Simulation summary

LAK + defect scattering theory predicts that the rearranged defect that replaces one Al with Cl in ReAl$_{6}$ in Cmcm (remark: not checked against measurements; only the initial slope, as a whole at.% may add far less; less reliable, as a host atom has left its site) has a direction-averaged residual resistivity per atomic percent in the dilute limit of 64.0 μΩ cm per at.%.
HSE06 on r2SCAN geometries gives a Ga atom (bonded to 6 O at 1.92 to 2.15 Å) in glassy Ga$_{2}$O$_{3}$ (melt-quench model no. 7, without defects) (remark: such values missed their lab check; a learned potential made the glass) a ⁷¹Ga quadrupole coupling C_Q (eQV_zz/h) of 18.8 MHz.
r2SCAN+rVV10 gives (Ga,Sc):Hf$_{0.5}$Zr$_{0.5}$O$_{2}$, tetragonal P42/nmc, 3.12% Ga plus 3.12% Sc cation-site substitution with compensating vacancies on 1.56% of O sites (fully relaxed, single Hf$_{15}$Zr$_{15}$GaScO$_{63}$ SQS) (remark: not checked against measurements; the tetragonal cell is distorted, and is tetragonal only on average) a one third of the trace of the optical dielectric tensor of 4.87.
r2SCAN meta-GGA predicts that an O atom (bonded to 1 Ga and 3 Zn; 3.74 Å from the defect) at an O vacancy (charge +2; the missing O was bonded to 4 Zn; nearest metals Zn at 1.9 Å, Zn at 2.1 Å, Zn at 2.4 Å, Zn at 3.0 Å and Zn at 3.3 Å) in a-GaZnO (Ga:Zn = 1:2) (remark: not checked against measurements; a learned potential made the glass; without the cell's charged background, about 0.2 eV higher per unit of positive charge; with the core hole its sign may differ) has an initial-state O 1s core-level shift (CLS) from the mean O binding energy in the defect-free film of 0.24 eV and an O 1s binding energy shift without final-state effects, relative to the same atom in the absence of the defect of 0.13 eV.
HSE06 on r2SCAN geometries predicts that a Zn atom (neighbours O at 1.90, 1.99 and 2.12 Å; H at 1.76 Å; nearest metal Ga at 2.86 Å; 1.76 Å from the defect) at an O vacancy holding one H (charge 0; as H on metal; the missing O was bonded to 1 Ga and 2 Zn; nearest metals Ga at 1.9 Å, Zn at 1.9 Å, Zn at 2.2 Å, Zn at 3.4 Å and Ga at 3.8 Å) in glassy InGaZnO$_{4}$ (remark: not checked against measurements; a learned potential made the glass; it may ionize in a larger cell; the isotropic part lacks core polarization; this form is never the stable one in HSE06) has an isotropic ⁶⁷Zn hyperfine coupling constant of 36.9 MHz, a smallest-magnitude ⁶⁷Zn A-tensor principal component of 34.3 MHz, an intermediate-magnitude principal component of the zinc-67 hyperfine interaction of 35.5 MHz and a largest-magnitude principal value of the ⁶⁷Zn hyperfine tensor of 41.0 MHz.
HSE06 on r2SCAN geometries gives a Zn atom (bonded to 4 O; 2.31 Å from the defect) at interstitial H (charge +1; as a hydroxyl; nearest metals Zn at 2.3 Å, Zn at 2.4 Å, Zn at 2.8 Å, Zn at 2.9 Å and In at 2.9 Å) in a-In–Ga–Zn–O with cation ratio In:Ga:Zn = 1:3:6 (remark: such values missed their lab check; a learned potential made the glass; the sign means little, as η is near 1) a QCC C_Q for Zn-67 of -15.6 MHz.
r2SCAN meta-GGA predicts that an O atom (bonded to 1 In and 2 Ga; 3.05 Å from the defect) at interstitial H (charge -1; as a hydroxyl; nearest metals Zn at 2.4 Å, Ga at 2.5 Å, Zn at 2.6 Å, Ga at 2.6 Å and In at 3.1 Å) in a-In–Ga–Zn–O with cation ratio In:Ga:Zn = 1:4:1 (remark: not checked against measurements; a learned potential made the glass; metals trap two of the electrons, and in HSE06 such forms are almost never as stable as charge +1; includes a lasting rearrangement of the glass; without the cell's charged background, about 0.2 eV higher per unit of positive charge; with the core hole its sign may differ) has an initial-state O 1s core-level shift (CLS) from the mean O binding energy in the defect-free film of 0.20 eV and an O 1s binding energy shift without final-state effects, relative to the same atom in the absence of the defect of 0.10 eV.
DFT (PBEsol) gives cation-codoped polar orthorhombic HfO$_{2}$ containing La (6.25% of cation sites) and Ta (6.25% of cation sites) (ε = -2% (biaxial), (001) film, Hf$_{28}$La$_{2}$Ta$_{2}$O$_{64}$ SQS supercell, uniform P reversal along the tetragonal-mediated path) (remark: the same calculation in r2SCAN+rVV10 missed its lab check; real films switch at far lower fields) an intrinsic coercive field from max. dE/dP along the path, forward switching of 14.9 MV/cm and an intrinsic switching field from the maximum slope of the energy path, backward of 14.8 MV/cm.
HSE06 on r2SCAN+rVV10 geometries predicts that (La, P) co-doped monoclinic HfO$_{2}$ (P21/c) with 9.38% La and 9.38% P on the cation sites (fully relaxed, single Hf$_{26}$La$_{3}$P$_{3}$O$_{64}$ SQS) (remark: not checked against measurements) has a calculated bandgap (counting any defect levels) of 5.59 eV.
r2SCAN meta-GGA gives an O atom (bonded to 1 In, 1 Ga and 2 Zn; 3.59 Å from the defect) at interstitial H (charge -1; as a hydroxyl; nearest metals Zn at 2.4 Å, In at 2.7 Å, In at 3.1 Å, Ga at 3.1 Å and Ga at 3.2 Å) in a-In–Ga–Zn–O with cation ratio In:Ga:Zn = 4:1:1 (remark: such values missed their lab check; a learned potential made the glass; it may ionize in a larger cell; metals trap two of the electrons, and in HSE06 such forms are almost never as stable as charge +1; includes a lasting rearrangement of the glass; the sign means little, as η is near 1) a ¹⁷O quadrupole coupling C_Q (eQV_zz/h) of -2.68 MHz and a η$_{Q}$ of 0.92.
r2SCAN+rVV10 predicts that the reaction Si-CH3 + HBr → Si-Br + CH4 of one molecule with one Si-CH3 bond in amorphous porous organosilicate (SiCOH) with a 2:3 molar ratio of methyl groups to silicon (Si$_{27}$C$_{18}$O$_{45}$H$_{54}$ structural model) (at one 1.84 Å bond picked for a low product, with the attacked Si bonded to 3 O and 1 C, and the leaving C to 3 H and 1 Si at angles of 110°, 111° and 111° to the bond, before the molecule comes) (remark: the glass is a bond-switching model) has an atoms-in-molecules (AIM) charge on the Si undergoing attack of 3.16 e and a partial charge (Bader) on the leaving C of -0.74 e.
harmonic transition-state theory on optB88-vdW//rev-vdW-DF2 predicts that the bond scission of adsorbed Mo(OH)Cl$_{4}$ that gives MoCl$_{4}$* and OH* on the Si-terminated (110) surface of Mo$_{5}$Si$_{3}$ (remark: the same calculation in rev-vdW-DF2 missed its lab check on barriers) has a log10(k$_{f}$/s⁻¹) at 200 °C of 10.8, a log10(k$_{f}$/s⁻¹) at 300 °C of 11.2 and a log10(k$_{f}$/s⁻¹) at 400 °C of 11.6.